Computed values

PET-OMat-S (machine-learned potential) run on stannite Cu₂ZnGeS₄ (I-42m), neutral Zn vacancy, 32-atom cell, from the pure elements finished: formation energy = 1.9 eV
LDA run on trigonal InAl₂Sb₃ (P3m1), neutral Al vacancy (site 2 of 2), 24-atom cell, from the pure elements (remark: doubtful) finished: formation energy = 2.0 eV
PBE run on α-cristobalite SiO₂ (P4₁2₁2), neutral O vacancy, 24-atom cell, Si-rich finished: formation energy = 0.8 eV
LDA run on tetragonal Ga₂SbAs (P-4m2), neutral Ga vacancy (next to 2 As and 2 Sb), 24-atom cell, from the pure elements finished: formation energy = 2.4 eV
r2SCAN+rVV10 run on trigonal Mo₂S₃Te (P3m1), neutral S vacancy (site 2 of 3), 24-atom cell, from the pure elements finished: formation energy = 3.6 eV
MACE-MPA-0 (machine-learned potential) run on orthorhombic GeSiO₄ (Cmmm), neutral Si vacancy, 24-atom cell, from the pure elements finished: formation energy = 13.4 eV
PBEsol run on rhombohedral MoRh (R-3m), neutral Rh-on-Mo antisite, under -1% of biaxial strain in the (0001) plane ({111} on the underlying cubic axes), 32-atom cell, Mo-rich finished: formation energy = -0.4 eV
SevenNet-l3i5 (machine-learned potential) run on trigonal AuAg₅ (P-3m1), neutral Ag vacancy (site 2 of 3), 24-atom cell, Au-rich finished: formation energy = 0.7 eV
PET-OMat-S (machine-learned potential) run on CdZnSe2 (P3m1), neutral Cd vacancy (site 1 of 2), 32-atom cell, from the pure elements finished: formation energy = 2.7 eV
PBE run on orthorhombic Ta₂WMoP₄ (Amm2), neutral C interstitial defect, 24-atom cell, from the pure elements (remark: doubtful: it includes the strain energy of another functional's geometry) finished: formation energy = 3.5 eV
PBE+D3(BJ) run on hexagonal NbWS₂Se₂ (P-6m2), neutral Li interstitial defect, 24-atom cell, from the pure elements finished: formation energy = -1.8 eV
PET-OMat-S (machine-learned potential) run on trigonal Ta₂NbC₃ (P-3m1), neutral Nb-on-Ta antisite, 24-atom cell, from the pure elements finished: formation energy = 0.2 eV
LDA run on trigonal MoSeS (P-3m1), neutral native S interstitial, 36-atom cell, from the pure elements (remark: doubtful: it includes the strain energy of another functional's geometry) finished: formation energy = 0.6 eV
MACE-MPA-0 (machine-learned potential) run on hexagonal IrCo₃ (P-6m2), neutral Co vacancy (next to 12 Co), 36-atom cell, Co-rich finished: formation energy = 2.0 eV
PBE run on orthorhombic NaAlSi (Cmme), neutral Si vacancy, under -1% of biaxial strain in the (110) plane, 24-atom cell, from the pure elements finished: formation energy = 1.1 eV
LDA run on 1T-TiS₂, neutral Ti vacancy, under +1.5% of biaxial strain in the (0001) plane, 27-atom cell, Ti-rich (remark: doubtful: it includes the strain energy of another functional's geometry) finished: formation energy = 6.9 eV
PBEsol run on zinc blende AlSb, neutral Li interstitial defect, 32-atom cell, Sb-rich finished: formation energy = 0.3 eV
LDA run on trigonal Cd₃ZnS₄ (P3m1), neutral native Zn interstitial, under -2.4% of biaxial strain in the (0001) plane (on the ordered crystal's own axes), 32-atom cell, from the pure elements finished: formation energy = 2.3 eV
r2SCAN run on gamma′-Cu₃Al, neutral Cu-on-Al antisite, 32-atom cell, Al-rich finished: formation energy = 1.1 eV
r2SCAN run on monoclinic K₅SnAs₃ (P2₁/c), neutral native Sn interstitial, 36-atom cell, from the pure elements finished: formation energy = 1.3 eV
PET-OMat-S (machine-learned potential) run on monoclinic GeSi₈C₃ (Cm), neutral Ge-on-C antisite (site 1 of 3), 36-atom cell, from the pure elements finished: formation energy = 0.0 eV
PBE run on rhombohedral MgCdSn₂O₆ (R3), neutral Cu interstitial defect, 40-atom cell, from the pure elements finished: formation energy = 3.1 eV
LDA run on trigonal Se (P3221), neutral Se vacancy, 27-atom cell, from the pure elements (remark: doubtful: it includes the strain energy of another functional's geometry) finished: formation energy = 1.3 eV
r2SCAN run on In3Ga2P3As2 (Cm), neutral Ga vacancy (next to 3 As and 1 P), 30-atom cell, from the pure elements (remark: doubtful) finished: formation energy = 4.0 eV